Calculated properties

## KCuFCl2 (space group I4/mcm), (100) surface, 3.5 Å film
hybrid DFT (HSE06) results
vacuum work function: 6.24 eV

## TiPtSi₂ (space group Pmn2₁), (100) surface plane, 6.0 Å slab
hybrid DFT (HSE06) results
vacuum work function: 4.59 eV

## VHfNbC₃ (space group P3m1), (11-20) surface plane, 4.7 Å slab
HSE12s results
vacuum work function: 3.90 eV

## MgAgCu₂ (space group I4/mmm), (100) surface plane, 3.8 Å slab
r²SCAN+SOC results
vacuum work function: 3.95 eV

## Zr4InSiC2 (space group P-6m2), (11-20) surface, 6.6 Å film
DFT-PBEsol results
vacuum work function: 3.04 eV

## Hf₅RuRh₄, thin (110)-oriented layer, ~9 Å thick, outermost Rh replaced by Cu
DFT (r2SCAN) results
vacuum work function: 4.05 eV

## Ti5Pd (space group Cmmm), (100) surface, 6.6 Å film
DFT (r2SCAN) results
vacuum work function: 4.25 eV

## LaNiGa (space group P6₃/mmc), (11-20) surface plane, 4.3 Å slab
DFT (r2SCAN) results
vacuum work function: 3.52 eV

## HfVAu4 (space group P4/mmm), (110) surface, 9.8 Å film
DFT (r2SCAN) results
remark: doubtful
vacuum work function: 4.56 eV

## TaW (space group Fd-3m), (110) surface plane, 9.1 Å slab
DFT (LDA) results
vacuum work function: 4.56 eV

## CoSn₄ (space group P4/nbm), (100) surface plane, 12.4 Å slab
r²SCAN+rVV10 results
vacuum work function: 4.26 eV

## Y₃Fe₂B₂N₃ (space group I4/mmm), (100) surface plane, 3.4 Å slab
optB86b-vdW+SOC results
vacuum work function: 3.24 eV

## Ba₂ScO₄ (space group I4/mmm), (100) surface plane, 4.1 Å slab
HSE03 results
vacuum work function: 4.67 eV

## Hf3RhAu2Al3 (space group P-62m), (10-10) surface, 11.5 Å film
DFT-PBEsol results
vacuum work function: 3.80 eV

## ScZr₄Cu (space group P4/mmm), (101) surface plane, 12.3 Å slab
r²SCAN+SOC results
vacuum work function: 3.31 eV

## Ti4CoCu3 (space group I4mm), (100) surface, 4.3 Å film
r²SCAN+rVV10 results
vacuum work function: 4.20 eV